We ran HSE06 on Ba2HfS4 in I4/mmm and found that its theoretical band gap is 1.66 eV.

When F6Hg2KTi in P-1 is calculated with r2SCAN+U, the theoretical band gap is 1.79 eV.

We ran r2SCAN+rVV10 on BaH6Pt in R-3m and found that its theoretical band gap is 3.28 eV.

When B4MgMo in P6/mmm is calculated with r2SCAN, the theoretical band gap is 0.00 eV.

When Ba2NO3Ta in Pnma is calculated with DD-r2SCANH with spin-orbit coupling, the theoretical band gap is 4.90 eV.

We ran PBE on Sc2Si2TiV in P-4m2 and found that its theoretical band gap is 0.00 eV.

We ran r2SCAN on AlPt4Sc in P4/mmm and found that its theoretical band gap is 0.00 eV.

We ran HSE06 on Th3Ni3As4 in I-43d and found that its theoretical band gap is 1.42 eV.

When YOCl in R-3m is calculated with DD-RSH-CAM with spin-orbit coupling, the theoretical band gap is 7.53 eV.

When CrFe4O8Zn in I-4m2 is calculated with r2SCAN+U, the theoretical band gap is 0.11 eV.

We ran r2SCAN0 on BaF4Zn in Cmc21 and found that its theoretical band gap is 8.42 eV.

We ran r2SCAN+rVV10 on Cu2Fe2O9Sr4 in C2/m and found that its theoretical band gap is 0.57 eV.